Calculated properties

ωB97M(2)//PBE0-D3(BJ) gives the gas-phase reaction InMe2I → InMeI + Me (remark: not checked against measurements) a bond dissociation enthalpy at 298 K of 262.9 kJ/mol.